## diffusion of the interstitial F along the (011) twin boundary in C54 TiSi2, with a the shortest axis and c the longest
DFT (r2SCAN) results
remark: not checked against measurements; some host atoms leave their sites in the lowest form
segregation energy from the same defect in bulk TiSi2 (negative if bound): -1.11 eV